First-principles data

Task: estimate the HSE06 on r²SCAN geometries result for CdSe [P63mc] (wurtzite structure, in tension along [0001], other stresses relaxed) (remark: on a coarse k-mesh that may miss the band edges).
Answer: band-gap energy at the highest point of the r2SCAN stress–strain curve 0.83 eV

Task: estimate the HSE06 result for Ag_i in diamond (carbon) (remark: a lower state may be missing; not converged with the cell's size; less sure for a partly filled d or f shell; the host's gap may be too narrow; this method missed its lab check).
Answer: charge-state transition level (−1/0) referenced to the VBM 2.85 eV and charge-state transition level (−1/0) under the CBM 2.45 eV

Q: What does HSE06 give for the La_Hf-La_Zr complex in HZO [Pc, monoclinic] (polar orthorhombic phase, Hf and Zr in alternate (001) planes, charge -1, spin 1/2, about C1 symmetry, nucleus: Hf with 7 O at 1.99 to 2.23 Å, 2.21 Å from the atom with the most spin) (remark: this charge is never the stable one; the defect's images may have set the spin's place; the isotropic part lacks core polarization)?
A: The ¹⁷⁷Hf isotropic hyperfine parameter a_iso is -23.8 MHz and the axial part (A∥ − A_iso)/2 of the ¹⁷⁷Hf hyperfine tensor is -0.80 MHz.

Q: What does r²SCAN+rVV10 give for the band of the rock of CH3 bonded to Si (mixed with the wag of SiH2 bonded to C and Ge; 2 modes per cell) at the reacting site after the step SiH3CH3(g) → SiH2CH3* + H* (at two bonded surface atoms (bare Ge and bare Ge)) on Si(110) surface with all other sites capped by H (1.3 nm² cell) (remark: not checked against measurements; the product may have lower forms)?
A: The IR band intensity per simulation cell (electric field along the surface normal) is 110 km/mol.

Task: estimate the r²SCAN+rVV10//rev-vdW-DF2 result for the reaction CH2C(CH2)NCCH2* → CH2CNCCH2* + CH2* on Co/Si-terminated CoSi2(110) (remark: the same calculation in rev-vdW-DF2 missed its lab check).
Answer: forward activation barrier from the adsorbed reactant 1.38 eV

Task: estimate the r²SCAN+rVV10 result for the reaction O-Cu(hfac)* + H2 → O-CuH* + Hhfac (co-reactant's ligand exchange; following O-H* + Cu(hfac)2 → O-Cu(hfac)* + Hhfac; the grafted Cu is bonded to one O of the surface) on α-cristobalite SiO2(101) with 4.9 single silanols per nm² (1.63 nm² cell).
Answer: TS distance between the H and O atoms that become bonded 1.29 Å, TS distance between the Cu and H atoms that become bonded 1.60 Å, R(H-H) in the transition-state geometry, bond broken 0.95 Å, TS bond length of the shorter of the two Cu–O bonds that are cleaved 1.92 Å, TS bond length of the longer of the two Cu–O bonds that are cleaved 2.99 Å and lower bound on the size of the imaginary frequency along the reaction coordinate at the TS 454 1/cm

Task: estimate the r2SCAN result for a Zn atom (bonded to 4 O and 1 H; to 4 O without the defect; 1.84 Å from the defect) at an O vacancy holding one H (charge -1; as H on metal; the missing O was bonded to 1 In and 2 Zn; nearest metals Zn at 1.8 Å, Zn at 2.0 Å, In at 2.1 Å, In at 3.3 Å and Ga at 3.4 Å) in amorphous In-Ga-Zn oxide (In:Ga:Zn = 3:1:2) (remark: not checked against measurements; a learned potential made the glass; it may ionize in a larger cell; metals trap two of the electrons, and in HSE06 such forms are almost never as stable as charge +1; without the cell's charged background, about 0.2 eV higher per unit of positive charge; with the core hole its sign may differ).
Answer: initial-state chemical shift of the Zn 1s binding energy from its mean in the defect-free film 0.20 eV and defect-induced initial-state shift in the Zn 1s binding energy of the same atom 0.58 eV

Task: estimate the HSE06 band edges on the r²SCAN+rVV10 line-up result for a shorted capacitor of polar (Pca21) Hf0.5Zr0.5O2 (001) between Rh(001) electrodes (8 cation planes thick, ordered alloy, fcc Rh strained to fit the film, abrupt single-domain model, polarization counted from cubic fluorite) (remark: this method missed its lab check; the electrode is strained by up to 6.2%; an electrode reconstructed).
Answer: n-type SBH (polarization away from the interface) 2.57 eV, electron Schottky barrier height with polarization pointing toward the interface 3.25 eV, depth of the valence-band maximum below the electrode Fermi level (P away from the interface) 3.20 eV and hole barrier Φh at the interface with positive bound polarization charge 2.52 eV

Q: What does r²SCAN on HSE06 geometries give for the Si_B-v_N complex in cubic boron nitride [F-43m, cubic] (charge -1, spin 1/2, about C1 symmetry, nucleus: N with 4 B at 1.55 to 1.58 Å, 1.55 Å from the atom with the most spin) (remark: in a test radical the isotropic part was over 25% off the all-electron value)?
A: The isotropic ¹⁴N hfcc is 12.8 MHz and the ¹⁴N anisotropic hyperfine constant b (A∥ = a + 2b) is 2.34 MHz.

Q: What does harmonic transition-state theory on RPBE//rev-vdW-DF2 give for the dissociation of adsorbed N2O into adsorbed NO and N on Ru(0001) with 1.9 preadsorbed Cp ligands per nm² (1.59 nm² cell)?
A: The log10 kf(200 °C) in s⁻¹ is 11.8, the log10 kf(300 °C) in s⁻¹ is 12.0, the log10 kf(400 °C) in s⁻¹ is 12.1, the 300 °C reverse rate constant per site at unit coverages, log10(k/s⁻¹) is -5.9 and the decadic logarithm of the reactive sticking coefficient at 300 °C in the absence of blocking by the layer is -1.9.

Task: estimate the ωB97M-V/C-PCM//B3LYP-D4 result for hydrolysis of the Zr–O bond in the ZrO2 cluster model Zr(OH)3-OZr(OH)3 by H2O in aqueous solution (6 further explicit waters, in pure water, hydrolysis) (remark: this method missed its lab check; the metal has fewer neighbors than in many solids, so may react far more easily than its film; the metal may hold too few waters; ωB97M-V's barriers on metals are below measured ones; forms with a further bridge, which can be much lower, were left out).
Answer: overall free-energy barrier ΔG‡ (25 °C, largest climb from the reactants or any earlier minimum) 59.1 kJ/mol and log10(k_Eyring/s⁻¹) per bond at 25 °C in pure water 2.4

Task: estimate the r²SCAN+rVV10 result for a free-standing (110) film of 6 cation layers cut from rutile (P42/mnm) SnO2 (2×1 cell, bare, doped with 2 Ga for Sn and 1 O vacancy per 43 Å² cell, dopants in the second cation layer) (remark: not checked against measurements; the k-mesh can miss a band edge).
Answer: IE (dopant-side face) 7.77 eV, ionization energy at the surface far from the dopants 7.77 eV, electron affinity (EA) at the face closest to the dopants 6.48 eV, electron affinity of the far surface 6.48 eV and theoretical Eg (counting any surface states) 1.29 eV

Q: What does HSE06 (relaxed in HSE06) give for self-trapped holes (a peroxide at charge +2) in amorphous InGaZnO4 (cooled at 270 K/ps) (on atoms within a few Å of an O site at the top of the valence band, originally bonded to Zn at 1.94 Å, Zn at 1.99 Å, Zn at 2.00 Å, In at 2.22 Å, Fermi level at the conduction band minimum, against the perfect film) (remark: a learned potential made the glass; not checked against measurements, and a related check on crystals missed; one site in one model)?
A: The E_f (q = +2) is 2.63 eV.

Task: estimate the PBE0-D3(BJ) on r²SCAN+rVV10 geometries result for the reaction W-O + H2S → W-SH + H-O of one molecule with one W-O bond in amorphous WO3 (at the bond with the lowest transition state found) (remark: barely checked against measurements; a learned potential made the glass; its cells are open ones, with large voids; probably about 0.2 eV too low, to judge by coupled cluster on molecules; the search is unsure in glasses with a metal; the attacked bond doesn't fully break; includes the molecule's move from another atom, where it may react more easily).
Answer: Ea (from the molecule's lowest state next to the bond) 0.59 eV

Q: What does ωB97X-D3(BJ) give for the activated complex through which SiH2(OCH3)2 and BH3 exchange ligands in the gas phase to form SiH3OCH3 and BH2OCH3 (singlet path)?
A: The magnitude of the imaginary wavenumber is 116 1/cm, the Si···B separation in the additional bonding contact between the reactants is 2.35 Å, the Mayer bond order for the additional inter-reactant Si-B bond is 0.22 and the Σq_Hirshfeld (atoms of reactant 1) is 0.10 e.

Task: estimate the r2SCAN result for an In atom (bonded to 5 O; 3.82 Å from the defect) at an O vacancy with one H 3.7 Å away (charge -1; as H on metal; the missing O was bonded to 2 In and 2 Zn; the metals nearest to the vacant site are Zn at 1.8 Å, In at 2.0 Å, Zn at 2.3 Å, In at 2.7 Å and In at 3.4 Å) in non-crystalline In–Ga–Zn oxide with [In]:[Ga]:[Zn] = 5:1:6 (remark: such values missed their lab check, which had only other elements; a learned potential made the glass; it may ionize in a larger cell; metals trap two of the electrons, and in HSE06 such forms are almost never as stable as charge +1).
Answer: ¹¹⁵In C_Q 208 MHz and η (EFG) 0.46